TmTh2Pt2AgSn3 in P3m1 (carriers: holes) was studied in PBEsol, with HSE06's band energies (remark: not converged), where its mobility of holes in the c direction for tetragonal, trigonal or hexagonal symmetry equals 220 cm²/Vs.